compound	system	functional	remark	result
a-InZnO (In:Zn = 1:1)	O atom (bonded to 2 In and 1 Zn; to 3 In and 1 Zn without the defect; 2.17 Å from the defect) at an O vacancy (charge +2; the missing O was bonded to 3 In and 1 Zn; nearest metals Zn at 2.1 Å, In at 2.4 Å, In at 2.6 Å, In at 2.7 Å and Zn at 2.8 Å)	HSE06 on r2SCAN geometries	such values missed their lab check; a learned potential made the glass	quadrupole coupling C_Q of ¹⁷O 5.78 MHz
InGaZnO4 (amorphous, low density, 5.24 g/cm³)	O atom (bonded to 2 In and 1 Ga at 1.83 to 2.21 Å), undefected host, quenched structure no. 7	r²SCAN	such values missed their lab check; a learned potential made the glass	quadrupole coupling C_Q of ¹⁷O 5.63 MHz; field-gradient asymmetry η 0.12
amorphous In-Ga oxide (In:Ga = 1:1)	O atom (bonded to 1 In and 2 Ga; 3.04 Å from the defect) at an O vacancy (charge 0; the missing O was bonded to 1 In and 2 Ga; nearest metals Ga at 1.6 Å, In at 1.6 Å, Ga at 2.7 Å, Ga at 3.0 Å and In at 3.2 Å)	HSE06 on r2SCAN geometries	such values missed their lab check; a learned potential made the glass; the sign means little, as η is near 1	quadrupole coupling C_Q of ¹⁷O 3.65 MHz
amorphous Ga2O3	O atom (bonded to 3 Ga; 3.31 Å from the defect) at an O vacancy holding one H (charge +1; as H on metal; the missing O was bonded to 3 Ga; nearest metals Ga at 1.8 Å, Ga at 1.9 Å, Ga at 2.4 Å, Ga at 3.3 Å and Ga at 3.6 Å)	LAK on r2SCAN geometries	such values missed their lab check; a learned potential made the glass	quadrupole coupling C_Q of ¹⁷O 5.28 MHz
amorphous In-Ga-Zn oxide (In:Ga:Zn = 5:1:6)	O atom (bonded to 3 In; 3.79 Å from the defect) at an O vacancy (charge +2; the missing O was bonded to 4 In; nearest metals In at 1.8 Å, In at 2.2 Å, In at 2.2 Å, In at 2.8 Å and In at 3.6 Å)	r²SCAN	such values missed their lab check; a learned potential made the glass; includes a lasting rearrangement of the glass	quadrupole coupling C_Q of ¹⁷O 4.12 MHz; field-gradient asymmetry η 0.35
amorphous mixed oxide of indium, gallium and zinc in the atomic proportions 4:2:3	O atom (bonded to 1 In and 2 Zn; 3.23 Å from the defect) at an O vacancy holding one H (charge +1; as H on metal; the missing O was bonded to 2 In and 2 Zn; nearest metals Zn at 1.8 Å, Zn at 1.9 Å, In at 2.0 Å, In at 2.6 Å and In at 3.7 Å)	HSE06 on r2SCAN geometries	such values missed their lab check; a learned potential made the glass	quadrupole coupling C_Q of ¹⁷O 5.74 MHz
amorphous mixed oxide of indium, gallium and zinc in the atomic proportions 1:3:2	O atom (bonded to 2 In and 1 Ga at 1.81 to 2.17 Å), undefected host, quenched structure no. 4	r2SCAN with semicore states	such values missed their lab check; a learned potential made the glass	quadrupole coupling C_Q of ¹⁷O 4.66 MHz
amorphous In-Ga-Zn oxide (In:Ga:Zn = 2:1:1)	O atom (bonded to 2 In, 1 Ga and 1 Zn at 1.91 to 2.20 Å), defect-free, quenched sample 1	r²SCAN	such values missed their lab check; a learned potential made the glass; the sign means little, as η is near 1	quadrupole coupling C_Q of ¹⁷O 1.17 MHz; field-gradient asymmetry η 0.96